First-principles data

- hexagonal LaMg<sub>2</sub> (P6<sub>3</sub>/mmc): PBEsol phonon-limited resistivity at 300 K along the best direction 181.79 μΩ cm, ratio of the highest to the lowest resistivity by direction 1.27, phonon-limited resistivity at 77 K by Ziman's formula 43.61 μΩ cm, rise of the phonon-limited resistivity with temperature at 300 K 0.34 % per K, Drude lifetime of the electrons at 300 K 4.2 fs, plasma energy in PBEsol 2.44 eV
- YAlSi (P-6m2): PBEsol phonon-limited resistivity at 300 K along the best direction 22.82 μΩ cm, ratio of the highest to the lowest resistivity by direction 1.16, phonon-limited resistivity at 77 K by Ziman's formula 3.15 μΩ cm, rise of the phonon-limited resistivity with temperature at 300 K 0.39 % per K, Drude lifetime of the electrons at 300 K 43.4 fs, plasma energy in PBEsol 2.17 eV
- LaMgRhIn4 (P4/mmm): PBEsol phonon-limited resistivity at 300 K along the best direction 13.95 μΩ cm, ratio of the highest to the lowest resistivity by direction 1.44, phonon-limited resistivity at 77 K by Ziman's formula 3.02 μΩ cm, rise of the phonon-limited resistivity with temperature at 300 K 0.35 % per K, Drude lifetime of the electrons at 300 K 15.2 fs, plasma energy in PBEsol 4.56 eV
- SrMg3Si (P4/nmm): r2SCAN phonon-limited resistivity at 300 K along the best direction 16.08 μΩ cm, ratio of the highest to the lowest resistivity by direction 8.69, phonon-limited resistivity at 77 K by Ziman's formula in r2SCAN 3.09 μΩ cm, rise of the phonon-limited resistivity with temperature at 300 K in r2SCAN 0.372 % per K, Drude lifetime of the electrons at 300 K in r2SCAN 19.1 fs, plasma energy in r2SCAN 3.35 eV
- γ-zirconium monohydride: r2SCAN phonon-limited resistivity at 300 K along the best direction 14.66 μΩ cm, ratio of the highest to the lowest resistivity by direction 2.54, phonon-limited resistivity at 77 K by Ziman's formula in r2SCAN 3.92 μΩ cm, rise of the phonon-limited resistivity with temperature at 300 K in r2SCAN 0.36 % per K, Drude lifetime of the electrons at 300 K in r2SCAN 12.8 fs, plasma energy in r2SCAN 3.94 eV
- hexagonal Pt<sub>2</sub>InSb (P-6m2): PBEsol phonon-limited resistivity at 300 K along the best direction 7.75 μΩ cm, ratio of the highest to the lowest resistivity by direction 3.08, phonon-limited resistivity at 77 K by Ziman's formula 2.07 μΩ cm, rise of the phonon-limited resistivity with temperature at 300 K 0.345 % per K, Drude lifetime of the electrons at 300 K 11.5 fs, plasma energy in PBEsol 6.52 eV
- LiNiSb2 (P-3m1): r2SCAN phonon-limited resistivity at 300 K along the best direction 11.35 μΩ cm, ratio of the highest to the lowest resistivity by direction 2.64, phonon-limited resistivity at 77 K by Ziman's formula in r2SCAN 2.60 μΩ cm, rise of the phonon-limited resistivity with temperature at 300 K in r2SCAN 0.36 % per K, Drude lifetime of the electrons at 300 K in r2SCAN 13.2 fs, plasma energy in r2SCAN 5.09 eV
- hexagonal TaMoSe<sub>2</sub>S<sub>2</sub> (P-6m2): PBEsol phonon-limited resistivity at 300 K along the best direction 136.06 μΩ cm, ratio of the highest to the lowest resistivity by direction 3.25, resistivity at 300 K of a square wire 8 nm wide 159.5 μΩ cm
- cubic LiRh<sub>2</sub>Sn (Fm-3m): PBEsol phonon-limited resistivity at 300 K along the best direction 3.94 μΩ cm, ratio of the highest to the lowest resistivity by direction 1.00, phonon-limited resistivity at 77 K by Ziman's formula 0.63 μΩ cm, rise of the phonon-limited resistivity with temperature at 300 K 0.368 % per K, Drude lifetime of the electrons at 300 K 38.3 fs, plasma energy in PBEsol 5.69 eV
- rhombohedral NaY<sub>3</sub>Bi<sub>2</sub>Te<sub>2</sub> (R-3m): PBEsol phonon-limited resistivity at 300 K along the best direction 50.09 μΩ cm, ratio of the highest to the lowest resistivity by direction 4.58, phonon-limited resistivity at 77 K by Ziman's formula 12.63 μΩ cm, rise of the phonon-limited resistivity with temperature at 300 K 0.35 % per K, Drude lifetime of the electrons at 300 K 31.0 fs, plasma energy in PBEsol 1.53 eV
- orthorhombic Sr<sub>3</sub>Al<sub>2</sub>Si<sub>2</sub> (Immm): r2SCAN phonon-limited resistivity at 300 K along the best direction 32.46 μΩ cm
- trigonal LaMg<sub>2</sub>Sb<sub>2</sub> (P-3m1): r2SCAN phonon-limited resistivity at 300 K along the best direction 43.84 μΩ cm, ratio of the highest to the lowest resistivity by direction 12.59, phonon-limited resistivity at 77 K by Ziman's formula in r2SCAN 13.56 μΩ cm, rise of the phonon-limited resistivity with temperature at 300 K in r2SCAN 0.34 % per K, Drude lifetime of the electrons at 300 K in r2SCAN 7.5 fs, plasma energy in r2SCAN 3.21 eV